First-principles data

Compound  Symmetry  System  Theory  Result
BaGa4O7  C2/c  F substitutional on O (site 3 of 4), 1 in 14  HSE06  calculated largest gap near EF 3.633 eV; calculated energy gap between occupied and unoccupied states 0.000 eV
YNiGe2 (100)  Cmcm  8.1 Å film  HSE06  electron work function 4.00 eV
Hg2PCl2  C2/m  Ag substituting for Hg (next to 1 Cl and 1 P), 1 in 12  r²SCAN  length of lattice vector a 8.707 Å; lattice constant b 7.978 Å; cell length c 7.716 Å; average distance from the dopant site to its 2 nearest neighbors 2.432 Å; relative variation of the volume per atom -0.638 %
Sr2Pt4Ga3Bi  C222  -  r²SCAN+SOC  D(E) averaged from about 0.4 eV below to about 0.4 eV above EF 0.419 states/eV per atom
Sr2VN3  C2/c  -  HSE06  calculated bandgap 2.56 eV
Rb2CdSnTe4  I-42m  -  HSE06  calculated lowest direct band-gap energy E_dir 1.956 eV
MnFe8  I4/mmm  -  GGA-PBEsol  length of lattice vector a 8.366 Å; cell length c 2.776 Å; theoretical density 8.574 g/cm³; avg. NN distance rNN 2.407 Å; shortest interatomic contact 2.404 Å
TiPd5Cu2 (100)  I4/mmm  9.8 Å film  EAM (force field)  surface energy σ 1.59 J/m²
NaLi2AgI4 (100)  I-42m  16.5 Å film  LDA  calculated lowest direct band-gap energy E_dir 2.506 eV
MgZr2Ti (110)  P4/mmm  8.5 Å film  HSE06  D(E) averaged from about 0.2 eV below to about 0.2 eV above EF 0.820 states/eV per atom
MoPt9Cu2  P4/mmm  neutral Mo vacancy, 48-atom cell  GGA-PBEsol  D(E) averaged from about 0.4 eV below to about 0.4 eV above EF 0.952 states/eV per atom
AlB3P2As2  P3m1  -  LDA  D(E) averaged from about 0.4 eV below to about 0.4 eV above EF 0.151 states/eV per atom